Calculated properties

wurtzite gallium(III) nitride, gallium-site scandium adjacent to a gallium vacancy, charge 0, spin 3/2, about Cs symmetry, nucleus: Ga with 4 N at 1.93 to 1.95 Å, 3.89 Å from the atom with the most spin by DD-PBE0 on HSE06 geometries (remark: the isotropic part lacks core polarization) → ⁶⁹Ga isotropic hyperfine coupling -30.2 MHz, ⁶⁹Ga anisotropic hyperfine parameter b (A∥ = a + 2b) 1.13 MHz
β-gallium(III) oxide, gallium-site lithium adjacent to gallium-site tin, charge +1, spin 1, on the Ga site with 4 O at a mean 1.84 Å and the Ga site with 6 O at a mean 2.00 Å, about Cs symmetry, nucleus: Ga with 4 O at 1.82 to 1.86 Å, 3.31 Å from the atom with the most spin, mean of 2 alike by PBEsol on HSE06 geometries (remark: the isotropic part lacks core polarization) → ⁶⁹Ga isotropic hyperfine coupling -9.80 MHz, ⁶⁹Ga anisotropic hyperfine parameter b (A∥ = a + 2b) 0.35 MHz